First-principles data

We ran HSE on the silicon-oxygen pair (Si_Zr–O_i) in monoclinic zirconium(IV) oxide [P21/c] (remark: the host may rearrange around Si_Zr–O_i(+2)) and found that its binding energy (positive if they attract) (Fermi level at the host's own trapped hole's level) is 0.44 eV.

We ran HSE on the sulfur-silicon pair (S_O–Si_Ga) in β-gallium sesquioxide (remark: S_O–Si_Ga(+5) has rearranged away from the named sites; S_O–Si_Ga(+5) may not be converged; the host may rearrange around S_O–Si_Ga(+5); S_O(+4) may not be converged; the host may rearrange around S_O(+4)) and found that its binding energy (positive if they attract) (S_O(+4) + Si_Ga(+1) → S_O–Si_Ga(+5)) is -1.62 eV.